Simulation summary

- IrNi [Pmmn], on the lattice of IrRh: PBEsol electrical resistivity at 300 K 18 μΩ-cm
- SnGe8Pb3 [Pmm2], under an applied pressure of 0.5 GPa: PBEsol volume per atom 28 Å³/atom